Computed values

rhombohedral AlLaO3, Mg incorporated on the Al sublattice paired with Mg incorporated on the Al sublattice by PBE0 (remark: the host may rearrange around Mg_Al–Mg_Al(0); a level of Mg_Al–Mg_Al may be missing) -> (0/2−) CTL above the VBM 1.04 eV
Ag2CdSSe3Sn (Cm), Se vacancy defect, 2a (0.63, 0, 0.23) by DD-RSH-CAM (remark: further charges may be stable) -> (2+/0) CTL above the VBM 0.33 eV, (2+/0) CTL below the CBM 0.78 eV